Simulation summary

| Crystal | Symmetry | Case | Method | Average distance between the defect B atom and 3 neighboring C atoms [angstrom] |
|---|---|---|---|---|
| 4H-SiC | P6<sub>3</sub>mc, hexagonal | B–S defect pair (B<sub>Si</sub>–S<sub>C</sub>), 4H host, defect with charge +1 and Cs point-group symmetry | HSE06 at r²SCAN's lattice | 1.686 |